PBEsol gives the (010) surface of Ta-Co compound TaCo (space group Cmcm) (4.1 Å film) a surface energy σ of 3.08 J/m2. SevenNet-0 (machine-learned potential) gives the Nb-Au compound Nb$_{2}$Au$_{3}$ (space group I4/mmm) a lowest optical-branch frequency at the BZ center (negative for an imaginary mode) of 53.65 cm^-1. r²SCAN predicts that the (100) surface of Hf-Au-Ga compound HfAu$_{4}$Ga (space group Cmmm) (4.9 Å film) has a work function of 4.72 eV. r²SCAN predicts that As substituting for Pt in fluorite-type Al$_{2}$Pt (space group Fm$\bar{3}$m) (1 in 16) has a mean density of states in a window of roughly ±0.4 eV centred on E$_{F}$ of 0.349 states/eV per atom. LDA gives NpSe (space group Fm-3m) a magnetic moment per atom of 2.05 μ_B/atom. r²SCAN predicts that In substituting for Ga (next to 1 N) in Ga3N2P (space group P3m1) (1 in 12) has a mean density of states in a window of roughly ±0.4 eV centred on E$_{F}$ of 0.069 states/eV per atom. r²SCAN predicts that the neutral Al vacancy (site 2 of 2) in InGa$_{5}$Al$_{2}$N$_{8}$ (indium gallium aluminum nitride) (space group P$\bar{4}$2m) (32-atom cell, from the pure elements) has a ΔE$_{f}$ of 9.21 eV. HSE06 gives neutral N in an interstitial position in Ta$_{5}$V$_{5}$Si$_{6}$ (tantalum vanadium silicide) (space group Amm2) (32-atom cell) a mean density of states in a window of roughly ±0.4 eV centred on E$_{F}$ of 0.429 states/eV per atom. HISS predicts that the (10-10) surface of Sc4IrCu2Al (space group R-3m) (4.0 Å film) has a work function of 3.21 eV. WC predicts that the (110) surface of V-Mo compound VMo (space group Pm$\bar{3}$m) (12.9 Å film) has a mean density of states in a window of roughly ±0.2 eV centred on E$_{F}$ of 0.905 states/eV per atom. r2SCAN+D3(BJ) predicts that the Sc$_{4}$CN (010) surface (space group C2/m) (8.1 Å film) has a surface energy σ of 2.23 J/m2. HSE06 predicts that Zn$_{2}$PBr (space group P$\bar{4}$m2) has a theoretical max. energy gap near E$_{F}$ of 2.442 eV and a theoretical E$_{LUMO}$ − E$_{HOMO}$ of 2.442 eV. r2SCAN+SOC predicts that Sb substituting for Sn in Nb$_{3}$Mo$_{3}$SnGe (niobium molybdenum tin germanide) (space group R3) (1 in 4) has a substitution energy of -0.20 eV. r2SCAN+SOC gives Ta substituting for Zr in MgZrAu6 (space group C2/m) (1 in 4) (remark: doubtful: it includes the strain energy of another functional's geometry) a substitution energy of 2.01 eV. PBEsol gives Ra2ZnBi2 (space group Ibam) a lowest optical-branch frequency at the BZ center (negative for an imaginary mode) of 37.97 cm^-1. HSE06 predicts that a neutral native Ga interstitial in In-Ga-Sn compound In$_{9}$GaSn$_{2}$ (space group P4/mmm) (24-atom cell, from the pure elements) (remark: doubtful: it includes the strain energy of another functional's geometry) has a ΔE$_{f}$ of 0.58 eV.